Compound; Symmetry; System; Theory; Remark; Result
LaCo₂Al₂; P4/nmm; -; DFT-r2SCAN; -; cell volume per atom 17 Å³ per atom
La₆Bi₈O₂₁; C2/m; -; DFT-r2SCAN; -; ΔEf -2.3 eV/atom
Ni5AlP; P4/mmm; (112) surface, no spin; DFT-r2SCAN; -; surface energy γ 2.0 J/m²
TiMoTe₄; Pm; -; r²SCAN+D4; -; "rigidity modulus 20 GPa; Young modulus 51 GPa"
LaAlN₂; I4̄2d; -; r²SCAN+D4; -; "mass per unit volume 5.77 g cm⁻³; E_hull (compound itself excluded from the hull) 171 meV/atom"
Na₄Al₃Ge₂₀; Pm3̄n; -; r²SCAN+rVV10; -; "rigidity modulus 34 GPa; Young modulus 87 GPa"
ThHfN2Te; Pmmm; -; DFT-HSE06; -; computed direct gap Eg^dir 1.79 eV
Ti₁₈Al₅Sb₆N₉; Cm; -; DFT-r2SCAN; the magnetic order is undecided; magnetic moment 0.0 μB/atom
AgHgCdGaS₄; Pc; -; DFT-r2SCAN; -; magnetic moment 0.0 μB/atom
In₂Cr₃O₁₂; Pbcn; -; DFT-HSE06; -; computed electronic band gap 3.9 eV
Ni₂Cu₇Be₈Sn; P4/nmm; -; DFT-r2SCAN; the magnetic order is undecided; magnetic moment 0.0 μB/atom
CuGaHfS3; Cmcm; -; r²SCAN+rVV10; -; ΔEf -1.0 eV/atom
Ca₃SiO₄(O₂); C2/c; (211) surface plane; band alignment in G0W0 (on r²SCAN's bands); about 0.4 eV less on a face of like energy; "G0W0 ionization potential of the most stable surface 6.53 eV; G0W0 electron affinity of the most stable surface -0.40 eV"
Nb₇Mo₂O₉(001) slab; P4/mmm; -; DFT-r2SCAN; -; surface energy γ 1.6 J/m²
KLiBa₂B₁₂Se₂; Imm2; -; DFT-r2SCAN; -; magnetic moment 0.0 μB/atom
Mg₂Al₂Te₂S₃; P3̄m1; Li replacing Mg (Li_Mg); the study of a defect (r²SCAN+rVV10, along one configuration coordinate); -; "width of the acceptor-related luminescence band at room temperature 0.46 eV; HR factor of the defect 19.8"
Ag₂₃SbBAs₇S₃₂; Cm; -; r²SCANh; -; "mass per unit volume 4.77 g cm⁻³; E_hull (compound itself excluded from the hull) 21 meV/atom"
MnRhB₂; Amm2; -; DFT-r2SCAN; -; B0 236 GPa
ZrTaOs₂; Fm3̄m; -; DFT-r2SCAN; -; cell volume per atom 17 Å³ per atom
K₄Be₃O₅; C2/c; neutral Be vacancy (V_Be), Be-rich conditions; DFT-r2SCAN; -; E_f 7.5 eV
Na₃TaO₄; Pmn2₁; interstitial He atom (Heᵢ); DFT-r2SCAN; in a cell of 16 atoms; "binding energy of a single interstitial He atom -0.26 eV; relaxation volume Ω_rel of an interstitial helium atom 3.4 Å^3"
Zr₅Pd₅Cu₂Au₈(010) slab; P2/c; -; RPBE; -; "energy of adsorption of OH (GGA-RPBE) -0.77 eV; energy of adsorption of CO (GGA-RPBE) -0.95 eV; RPBE adsorption energy difference (OH minus CO) 0.18 eV"
InGa₆Se₁₀; R32; -; r²SCAN+rVV10; -; "mass per unit volume 4.99 g cm⁻³; E_hull (compound itself excluded from the hull) 11 meV/atom; cohesive energy per atom 3.48 eV/atom"
Ba₂Bi₂O₅; P2₁/c; -; DFT-HSE06; -; "computed direct gap Eg^dir 3.10 eV; computed Eg (with SOC) 2.96 eV; mass per unit volume 7.46 g cm⁻³; E_hull (compound itself excluded from the hull) 28 meV/atom"
Sr₁₅LaAcHf₁₅O₄₈; P1; -; r²SCAN0; -; ΔEf -3.7 eV/atom
Eu₂Pd₃Ag₁₄(112̄3) slab; R3̄m; -; DFT-r2SCAN; -; surface energy γ 1.0 J/m²
Lu₄Co₇Ga; R3̄m; interstitial H atom (Hᵢ); DFT-r2SCAN; -; "binding energy of a single interstitial H atom 0.16 eV; relaxation volume Ω_rel of an interstitial hydrogen atom 2.3 Å^3; net cell magnetic moment change ΔM for one added H atom -0.86 Bohr magnetons; decrease in total magnetic moment on adding one H atom 0.86 Bohr magnetons"
Cs₂F; P4̄m2; -; r²SCAN+rVV10; -; ΔEf -1.8 eV/atom
Sr₃Ni₆As₂P₄; Immm; -; DFT-r2SCAN; -; ΔEf -0.8 eV/atom
B₆O₃N₄; P6₃/m; -; DD-RSH-CAM; -; computed electronic band gap 8.0 eV
Ba4Tb8Rh14Ir9; P2/m; (001) surface, another cut; DFT-r2SCAN; -; surface energy γ 0.5 J/m²
MgAuGa; F-43m; -; DFT-r2SCAN; -; magnetic moment 0.0 μB/atom